Calculated properties

hybrid DFT (HSE06) gives CsRbHOCl (P1) (+0.75% biaxial strain in the (001) plane) a volume per atom of 29.3 Å³ per atom.